compound & symmetry & functional & formation energy [eV/atom] \\
\hline
S4Sn3Te4Ti & C2/m, no. 12 & PBEsol & -0.43 \\